Computed values

r2SCAN+SOC predicts that the (110) surface of Pt in I4/mmm (7.1 Å film) has a density of states within about 0.2 eV of the Fermi level of 1.529 states/eV per atom.
OFR2 gives rhombohedral Ba3Ge2O2Sr3 in R-3m, no. 166 a formation energy of -1.43 eV/atom.
HISS+SOC predicts that the (100) surface of Zr2TiO6 in P42/mnm (7.1 Å film) has an electron affinity of 4.01 eV.
mBEEF gives monoclinic Al2As2Ga2NP in C2, no. 5 a formation energy of -0.54 eV/atom.